PET-MAD, anharmonic (SCPH), static frequency at 300 K, on a structure that the potential relaxed and DFT didn't run on Ti4Rh7Si6 in Im-3m, temperature: 300 finished: lowest static optical phonon frequency at Γ (SCPH, ML potential, 300 K) = 54 cm^-1
PET-OMAD, anharmonic (SCPH), static frequency at 300 K, on a structure that the potential relaxed and DFT didn't run on Y3NiZn3Ge2 in P-62m, temperature: 300 finished: lowest static optical phonon frequency at Γ (SCPH, ML potential, 300 K) = 113 cm^-1
PET-MAD, anharmonic (SCPH), static frequency at 300 K, on a structure that the potential relaxed and DFT didn't run on Ta3BN2 in Immm, temperature: 300 finished: lowest static optical phonon frequency at Γ (SCPH, ML potential, 300 K) = 98 cm^-1